DFT-HSE06 gives orthorhombic Mg2O5Te (space group Cmcm) a magnetic moment per atom of 0.0 μB per atom. DFT-r2SCAN predicts that monoclinic Ba2BrN2 (space group C2/c) (remark: the magnetic order is undecided) has a max. atomic moment of 0.03 μB, a saturation magnetic polarisation Js of 0.02 T and a modulus of the electron spin polarization P(EF) of 48 %. DFT-r2SCAN predicts that the (101) facet of tetragonal BeCu2GeS4 (space group I-4) has a specific surface energy of 0.6 J/m^2. DFT-HSE06 gives monoclinic KNdO8W2 (space group C2/m) a total (electronic + ionic) dielectric constant of 12. r2SCAN+rVV10 predicts that the (31-1) facet of monoclinic Br4Li2Sr (space group C2/m) has a specific surface energy of 0.3 J/m^2. r2SCAN+U gives rhombohedral CoLi2O24P6Ti3 (space group R3) a ρ of 2.97 g/cm³, a decomposition energy (negative if stable) of 41 meV/atom and a density of states at the Fermi level of 0.16 per eV per atom. HSE06+D3 predicts that orthorhombic I3NaSn (space group Cmc21) (remark: with a line 89% as strong at 118 cm⁻¹) has a ν (strongest IR line, HSE06) of 85 cm^-1. DFT-r2SCAN gives triclinic OZnZr6 (space group P-1) a magnetic moment per atom of 0.0 μB per atom.